DFT results

TiRuFeGe (titanium ruthenium iron germanide) in F-43m
functional: GGA-PBEsol
remark: doubtful: the gap is so narrow that the bands may be crossed or inverted
calculated VBM–CBM gap: 0.1 eV

TlLaSTe in R3m
functional: r²SCAN
remark: without LO-TO splitting
highest optical phonon frequency at Γ: 190 cm-1

ordered Ba0.5Sr1.5MgSbAs in Cm
functional: r²SCAN
remark: doubtful
low-frequency dielectric constant: 15

CsCd2GaSe4 (cesium cadmium gallium selenide) in I-42m
functional: r²SCAN
effective mass of electrons: 0.09 m_e

Cd6S5Se in P31m
functional: Stillinger-Weber (force field)
lowest q = 0 optical phonon frequency ν_opt (minus sign if imaginary): 91.74 cm-1

LiTaRuSn in F-43m
functional: SCAN
effective mass of electrons: 0.42 m_e

Ag2ScGaSe2Te2 in C2
functional: GGA-PBEsol
lowest q = 0 optical phonon frequency ν_opt (minus sign if imaginary): 15.16 cm-1

In3Ga3As2Sb4 in Pmm2
functional: GGA-PBEsol
lowest q = 0 optical phonon frequency ν_opt (minus sign if imaginary): 30.70 cm-1
mean κ_lat (T = 300 K): 6.962 W/m·K
lattice thermal conductivity (κ_xx + κ_yy + κ_zz)/3 at 300 K with one isotope per element: 7.002 W/m·K

InSnTe3 (indium tin telluride) in P-31m
functional: rVV10
lowest q = 0 optical phonon frequency ν_opt (minus sign if imaginary): 17.74 cm-1

AlBP2 in P-4m2
functional: GGA-PBEsol
remark: without LO-TO splitting
highest optical phonon frequency at Γ: 666 cm-1

ordered Mg0.25Hg0.75S0.5Se0.5 in R-3m, on the lattice of MgPb3S2Se2
functional: r²SCAN
average nearest-neighbor distance ⟨d_NN⟩: 2.930 Å
average Hg-site bond length (6 nearest neighbors): 2.995 Å

Pt-Cu-Ni compound PtCuNi2 in P4/mmm
functional: r²SCAN+rVV10
volume: 12 Å³ per atom

W-Mo compound WMo8 in I4/mmm, +1.2% biaxial strain in the (100) plane
functional: PET-MAD-S 1.6 (machine-learned potential)
energy difference ΔE with respect to the unstrained lattice: 4.844 meV/atom
average in-plane stress (σ_xx + σ_yy)/2 (tensile > 0): 4.126 GPa

ordered Zn0.25Cd0.75O2 in R-3
functional: r²SCAN
remark: doubtful
effective mass of electrons: 1.43 m_e

Ta-V compound Ta2V in P4/nmm
functional: PET-OMat-S (machine-learned potential)
formation energy from the elements: 0.0 eV per atom

In2AlAs3 (indium aluminum arsenide) in Imm2
functional: PBEsol+D3(BJ)
calculated VBM–CBM gap: 0.3 eV